Task: estimate the PBE result for a neutral Si-on-C antisite defect in 3C-carborundum (No. 216) (54-atom simulation cell).
Answer: calculated largest energy gap near the Fermi level 0.596 eV and calculated ε(lowest unoccupied) − ε(highest occupied) 0.596 eV
In experiments on undoped SiC (3C, F-43m), the band gap is 2.39 eV.